First-principles data

CoCu (space group No. 166), at a pressure of 10 GPa
functional: PBEsol+DMFT
largest screened d-shell local moment in the paramagnetic phase: 0.906 μ_B
highest instantaneous on-site magnetic moment of the d electrons: 1.613 μ_B
effective mass enhancement: 2.591